- trigonal Al2 Mg2 S2 Se3 (P-3m1): optB86b-vdW V/N 22.1 Å³ per atom
- fergusonite erbium orthoniobate: r2SCAN surface oxygen vacancy formation energy 6.14 eV